First-principles data

compound; space group; theory; density of H s states at the Fermi level [per eV per atom of any kind]
LiZrRuH6; F-43m; r²SCAN; 0.035
CuLiK2H6; Fm-3m, #225; r²SCAN; 0.170